Crystal & Case & Theory & Remark & Result \\
\hline
isolated system of one neutral chlorine atom and one neutral ruthenium atom & lowest-energy spin-unrestricted solution found & scalar-relativistic r2SCAN & - & number of spin-up minus spin-down electrons with the atoms 0.8 Å apart 1; number of spin-up minus spin-down electrons with the atoms 0.9 Å apart 1; number of spin-up minus spin-down electrons with the atoms 1 Å apart 3; number of spin-up minus spin-down electrons with the atoms 1.1 Å apart 3; number of spin-up minus spin-down electrons with the atoms 1.2 Å apart 3; number of spin-up minus spin-down electrons with the atoms 1.3 Å apart 3 \\
isolated system of one neutral indium atom and one neutral rhenium atom & lowest-energy spin-unrestricted solution found & scalar-relativistic r2SCAN & spin-contaminated, so the true ground state's may differ & number of spin-up minus spin-down electrons with the atoms 0.5 Å apart 0.00; number of spin-up minus spin-down electrons with the atoms 0.6 Å apart 0.00; number of spin-up minus spin-down electrons with the atoms 1.6 Å apart 2; number of spin-up minus spin-down electrons with the atoms 2.2 Å apart 4 \\
isolated system of one neutral phosphorus atom and one neutral chlorine atom & lowest-energy spin-unrestricted solution found & scalar-relativistic r2SCAN & - & number of spin-up minus spin-down electrons with the atoms 0.9 Å apart 2; number of spin-up minus spin-down electrons with the atoms 1 Å apart 2; number of spin-up minus spin-down electrons with the atoms 1.1 Å apart 2; number of spin-up minus spin-down electrons with the atoms 1.2 Å apart 2; number of spin-up minus spin-down electrons with the atoms 1.3 Å apart 2; number of spin-up minus spin-down electrons with the atoms 1.4 Å apart 2 \\
isolated system of one neutral neon atom and one neutral barium atom & lowest-energy spin-unrestricted solution found & scalar-relativistic r2SCAN & - & number of spin-up minus spin-down electrons with the atoms 3.25 Å apart 0.00; number of spin-up minus spin-down electrons with the atoms 3.5 Å apart 0.00 \\
isolated system of one neutral tin atom and one neutral lead atom & lowest-energy spin-unrestricted solution found & scalar-relativistic MP2 & unlike r2SCAN's & number of spin-up minus spin-down electrons with the atoms 2.2 Å apart 0.00 \\
isolated system of one neutral palladium atom and one neutral antimony atom & lowest-energy spin-unrestricted solution found & scalar-relativistic r2SCAN & - & number of spin-up minus spin-down electrons with the atoms 0.35 Å apart 3; number of spin-up minus spin-down electrons with the atoms 0.4 Å apart 3; number of spin-up minus spin-down electrons with the atoms 0.45 Å apart 1; number of spin-up minus spin-down electrons with the atoms 0.6 Å apart 1; number of spin-up minus spin-down electrons with the atoms 0.8 Å apart 1; number of spin-up minus spin-down electrons with the atoms 0.9 Å apart 1 \\
isolated system of one neutral magnesium atom and one neutral yttrium atom & lowest-energy spin-unrestricted solution found & scalar-relativistic Hartree-Fock & unlike r2SCAN's & number of spin-up minus spin-down electrons with the atoms 0.7 Å apart 5; number of spin-up minus spin-down electrons with the atoms 0.8 Å apart 5; number of spin-up minus spin-down electrons with the atoms 0.9 Å apart 5; number of spin-up minus spin-down electrons with the atoms 1 Å apart 5; number of spin-up minus spin-down electrons with the atoms 1.1 Å apart 5; number of spin-up minus spin-down electrons with the atoms 1.6 Å apart 1 \\
an isolated pair of neutral Si and Pb atoms & lowest electronic state found, spin-unrestricted & scalar-relativistic LDA & unlike r2SCAN's & number of spin-up minus spin-down electrons with the atoms 0.35 Å apart 0.00; number of spin-up minus spin-down electrons with the atoms 0.4 Å apart 0.00; number of spin-up minus spin-down electrons with the atoms 0.45 Å apart 0.00; number of spin-up minus spin-down electrons with the atoms 0.5 Å apart 0.00; number of spin-up minus spin-down electrons with the atoms 0.6 Å apart 0.00; number of spin-up minus spin-down electrons with the atoms 2 Å apart 0.00 \\
isolated system of one neutral nitrogen atom and one neutral selenium atom & lowest-energy spin-unrestricted solution found & scalar-relativistic r2SCAN & - & number of spin-up minus spin-down electrons with the atoms 1.5 Å apart 1 \\
isolated system of one neutral yttrium atom and one neutral lead atom & lowest-energy spin-unrestricted solution found & scalar-relativistic ωB97M-V & unlike r2SCAN's & number of spin-up minus spin-down electrons with the atoms 2.6 Å apart 3 \\
isolated system of one neutral calcium atom and one neutral zinc atom & lowest-energy spin-unrestricted solution found & scalar-relativistic r2SCAN & - & number of spin-up minus spin-down electrons with the atoms 0.2 Å apart 4; number of spin-up minus spin-down electrons with the atoms 0.25 Å apart 2; number of spin-up minus spin-down electrons with the atoms 0.3 Å apart 2; number of spin-up minus spin-down electrons with the atoms 0.35 Å apart 0.00; number of spin-up minus spin-down electrons with the atoms 0.4 Å apart 0.00; number of spin-up minus spin-down electrons with the atoms 0.45 Å apart 0.00 \\
isolated system of one neutral calcium atom and one neutral cobalt atom & lowest-energy spin-unrestricted solution found & scalar-relativistic Hartree-Fock & unlike r2SCAN's & number of spin-up minus spin-down electrons with the atoms 0.35 Å apart 3; number of spin-up minus spin-down electrons with the atoms 1.6 Å apart 3; number of spin-up minus spin-down electrons with the atoms 1.8 Å apart 3; number of spin-up minus spin-down electrons with the atoms 2 Å apart 3 \\
isolated system of one neutral cadmium atom and one neutral bismuth atom & lowest-energy spin-unrestricted solution found & scalar-relativistic r2SCAN & - & number of spin-up minus spin-down electrons with the atoms 2.8 Å apart 3 \\
an isolated pair of neutral Li and Cs atoms & lowest electronic state found, spin-unrestricted & scalar-relativistic MP2 & less sure, as one determinant describes the pair poorly; unlike r2SCAN's & number of spin-up minus spin-down electrons with the atoms 2 Å apart 0.00 \\
isolated system of one neutral chromium atom and one neutral lutetium atom & lowest-energy spin-unrestricted solution found & scalar-relativistic CCSD(T) & unlike r2SCAN's & number of spin-up minus spin-down electrons with the atoms 1.5 Å apart 1 \\
isolated system of one neutral hydrogen atom and one neutral bromine atom & lowest-energy spin-unrestricted solution found & scalar-relativistic r2SCAN & - & number of spin-up minus spin-down electrons with the atoms 0.25 Å apart 0.00; number of spin-up minus spin-down electrons with the atoms 0.3 Å apart 0.00; number of spin-up minus spin-down electrons with the atoms 0.35 Å apart 0.00; number of spin-up minus spin-down electrons with the atoms 0.4 Å apart 0.00; number of spin-up minus spin-down electrons with the atoms 0.45 Å apart 0.00; number of spin-up minus spin-down electrons with the atoms 0.5 Å apart 0.00 \\